With DD-r2SCAN, we obtain for Ta_i in 4H-SiC in P6_3mc (lowest-energy configuration for each charge state) (remark: not checked against measurements) an ε(2+/1+) − Ev of 1.75 eV, a shift per unit pressure of the (+2/+1) defect level measured from the valence band edge, ET − EV of 2 meV/GPa and a pressure derivative of the (+2/+1) level depth below the conduction-band minimum of 1 meV/GPa. Calculations on Ir_i in baddeleyite-type HfO2 (N↑ − N↓ equivalent to 1 μB at q = 0 and 0 μB at q = -1, higher-lying local minimum at q = 0) with r²SCAN (remark: one charge is never the lowest (negative U); this method missed its lab check) yield an acceptor ionization energy (0/1-) of 2.58 eV and an Ec − ε(0/1-) of 2.01 eV. Calculations on the O_N-Hf_Al associate in 2H-AlN (lowest-energy configuration for each charge state) with HSE06 (remark: not checked against measurements) yield an acceptor ionization energy (0/1-) of 4.86 eV, a shift per unit pressure of the (0/-1) defect level measured from the valence band edge, ET − EV of 6 meV/GPa and a pressure derivative of the (0/-1) level depth below the conduction-band minimum of 37 meV/GPa. Calculations on the Va_N-P_Si associate in β-Si3N4 (lowest-energy configuration for each charge state) with HSE06 (remark: not checked against measurements) yield an ε(2+/0) − Ev of 1.75 eV, a shift per unit pressure of the (+2/0) defect level measured from the valence band edge, ET − EV of -6 meV/GPa and a pressure derivative of the (+2/0) level depth below the conduction-band minimum of 20 meV/GPa. Calculations on F on Se's site beside a vacancy of Se across the layer in free-standing monolayer 2H-WSe2 with r2SCAN+rVV10 (remark: such values missed their lab check) yield an ε(1+/0) − Ev of 0.60 eV, a donor ionization energy (1+/0) of 1.10 eV, a vacuum-aligned ε(+1/0) of -4.74 eV, an acceptor ionization energy (0/1-) of 1.52 eV, an Ec − ε(0/1-) of 0.18 eV and a vacuum-aligned ε(0/-1) of -3.82 eV. Calculations on the Va_O-Zn_Ga associate in InGaZnO4 in P2/m (ordered cations, at the O site with nearest neighbours 2 Ga + 2 Zn (d_avg = 1.99 Å), spin moment 1 μB in the 0 charge state and 0 μB in the -1 charge state) with HISS (remark: one charge is never the lowest (negative U); this method missed its lab check) yield an acceptor ionization energy (0/1-) of 3.59 eV and an Ec − ε(0/1-) of 0.46 eV.